Zr2InPbC (P-3m1)
functional: r2SCAN+rVV10
volume: 20.4 Å³ per atom